Experiment gives AlV2C (P63/mmc) a = 2.91, c = 13.1 Å (MAX phase, single crystal) and a density of 4.87 g/cm³ (theoretical density from lattice parameters). Calculations on 211 MAX phase AlV<sub>2</sub>C with r2SCAN yield a lattice constant a of 2.886 Å, a lattice constant c of 13.12 Å, a density of 4.945 g/cm³, a mean distance to the nearest neighbour of 2.188 Å, a shortest distance from V to its first shell of neighbours of 2.009 Å and a longest distance from V to its first shell of neighbours of 2.009 Å. With PBE, we obtain for VAlO3 [R3c] (spins ferromagnetic) a volume of 9.5 Å³ per atom. With PET-MAD-S 1.6 (machine-learned potential), we obtain for orthorhombic SnCd<sub>2</sub>Se<sub>2</sub>Te [Imm2, No. 44] a volume of 26.0 Å³ per atom. Calculations on CaCdF4 [P4/mmm] (+1.6% biaxial strain in the (100) plane, other dimensions held) with HSE06 yield a computed band gap of 6.02 eV. Calculations on trigonal AgTlSe<sub>2</sub> (silver thallium selenide) [P3m1, No. 156] with WC (remark: doubtful: the k-mesh, or the interpolation on it, may be too coarse) yield a density of states within about 0.2 eV of the Fermi level of 0.264 states/eV per atom and a mean Fermi velocity of 2.605 10⁵ m/s. With r2SCAN, we obtain for hexagonal Cr<sub>3</sub>Fe<sub>3</sub>Ge<sub>2</sub> (chromium iron germanide) [P-6m2, No. 187] a computed band gap of 0.00 eV. With MACE-MPA-0 (machine-learned potential), we obtain for GdYbAl2O6 [P-3m1] a lowest optical phonon at the zone centre (negative if imaginary) of 66.49 cm⁻¹. With PBEsol, we obtain for tetragonal Nb<sub>2</sub>CN [P4/mmm, No. 123] (+0.75% shear deformation between [110] and [001]) (remark: doubtful: the differences between the cells may be largely numerical noise or rounding) a density of states within about 0.2 eV of the Fermi level of 0.431 states/eV per atom. Calculations on tetragonal ZnLaSbS [P4/nmm, No. 129] ((100) plane strained biaxially by -1.5%) with PBE yield a volume of 25.4 Å³ per atom. Calculations on monoclinic GeSi<sub>2</sub>N<sub>4</sub> [Pm, No. 6] ((001) biaxial strain, ε<sub>∥</sub> = +2%, ε<sub>⊥</sub> = 0) with vdW-DF-cx yield a hole mass (harmonic mean over directions) of 1.148 m_e. Calculations on orthorhombic ordered Pt<sub>5</sub>Ga<sub>0.5</sub>Al<sub>0.5</sub>P [Pmmm, No. 47] (uniaxial strain ε = -1.5% along [100]) with PBEsol yield a volume of 14.8 Å³ per atom. With GFN1-xTB (tight binding), we obtain for trigonal ordered WSe<sub>1.75</sub>Te<sub>0.25</sub> [P3m1, No. 156] ((0001) plane strained biaxially by +3%) a hole mass (harmonic mean over directions) of 0.597 m_e, an energy relative to the unstrained cell of 19.65 meV/atom and a mean in-plane stress, positive in tension of 5.266 GPa. With PET-OMat-S+D3(BJ) (machine-learned potential), we obtain for Mg2SnSiN4 [I-4] a bulk modulus of 149 GPa. With PET-OMAD-S (machine-learned potential), we obtain for hexagonal B<sub>3</sub>Ta<sub>3</sub>N<sub>8</sub> [P-6, No. 174] (remark: without LO-TO splitting) a highest zone-center phonon frequency of 1054 cm⁻¹. With PBEsol, we obtain for K3TaNb2O9 [P4mm] (+3% shear strain between [110] and [001]) a shear stress of 2.610 GPa. With SevenNet-l3i5 (machine-learned potential), we obtain for hexagonal ordered Ge<sub>1.5</sub>Si<sub>0.5</sub>C [P6<sub>3</sub>/mmc, No. 194] a lowest optical phonon at the zone centre (negative if imaginary) of -154.0 cm⁻¹. Calculations on KScAu2Al2 [Cm] with PET-OMat-S (machine-learned potential) yield a lowest optical phonon at the zone centre (negative if imaginary) of 61.67 cm⁻¹. With GLLB-SC, we obtain for MgCd2ZnTe4 [Cm] (+4.5% shear strain between [100] and [010]) a hole mass (harmonic mean over directions) of 0.282 m_e. With PW91, we obtain for monoclinic ordered Mg<sub>0.5</sub>Zn<sub>0.5</sub>SiN<sub>2</sub> [Pc, No. 7] (+1.8% shear deformation between [010] and [001]) (remark: doubtful: it includes the strain energy of another functional's geometry) an energy relative to the unstrained cell of 1.207 meV/atom. With r2SCAN, we obtain for tetragonal intermetallic AgCoSn [I4/mmm, No. 139] a net magnetic moment of 0.42 μB per atom. With Stillinger-Weber (force field), we obtain for monoclinic ordered HgTe<sub>0.25</sub>S<sub>0.25</sub>Se<sub>0.5</sub> [Pm, No. 6] a bulk modulus of 52 GPa. With revPBE+D3(BJ), we obtain for tetragonal Cd<sub>3</sub>SSe<sub>2</sub> [I-4m2, No. 119] a bulk modulus of 53 GPa. With rSCAN, we obtain for trigonal ordered GaSb<sub>0.75</sub>As<sub>0.25</sub> [P3m1, No. 156] (remark: doubtful: it includes the strain energy of another functional's geometry) a formation energy of -0.26 eV per atom. Calculations on trigonal ordered CdS<sub>0.5</sub>Se<sub>0.5</sub> [P3m1, No. 156] with TPSS yield a volume of 27.9 Å³ per atom. With RPBE, we obtain for La2Mn2N3Cl3 [P-6m2] (on the lattice of In2Mn2N3Cl3) a density of states within about 0.2 eV of the Fermi level of 0.195 states/eV per atom, a spin polarisation near the Fermi level of 63.92 % and a largest spin moment on one atom of 3.963 μB. With LDA, we obtain for hexagonal AlBNP [P-6m2, No. 187] a shear modulus (Hill average) of 51.15 GPa, a Young's modulus (Hill average) of 127.8 GPa, an elastic constant C11 of 441.2 GPa, an elastic constant C12 of 155.1 GPa and an elastic constant C13 of 6.65 GPa. Calculations on rhombohedral intermetallic PtNi<sub>3</sub>Ga<sub>4</sub> [R3, No. 146] with LDA yield a computed band gap of 0.00 eV. Experiment gives unstrained HfO2 (phase not stated) a smallest direct gap of 5.9 eV. With TPSS, we obtain for orthorhombic HfO<sub>2</sub> (hafnium oxide) [Pbca, No. 61] ((001) biaxial strain, ε<sub>∥</sub> = +2.4%, ε<sub>⊥</sub> = 0) a computed smallest direct gap of 4.050 eV. When CdTe (F-43m) is measured, the longitudinal speed of sound is 3.08 km/s, the transverse speed of sound is 1.7 km/s (zincblende, 300 K) and the Debye temperature is 158 K. With MACE-MPA-0+D3(BJ) (machine-learned potential), we obtain for cubic CdTe a longitudinal speed of sound in a polycrystal of 3.033 km/s, a transverse speed of sound in a polycrystal of 1.362 km/s and an elastic Debye temperature of 139.7 K. With HSE06@PBE, we obtain for MgS [Fm-3m] (on the lattice of MgSe) a computed smallest direct gap of 3.535 eV. Calculations on trigonal ordered Sc<sub>0.5</sub>Ga<sub>0.25</sub>Al<sub>0.25</sub>N [P3m1, No. 156] ((0001) plane strained biaxially by +1.6%) with PBEsol yield a strain normal to the (0001) plane of -1.905 %. Calculations on rhombohedral ordered Sc<sub>0.5</sub>In<sub>0.5</sub>N [R-3m, No. 166] (uniaxial strain ε = +3% along [1-100]) with PBE yield a mean transverse strain of -0.637 %.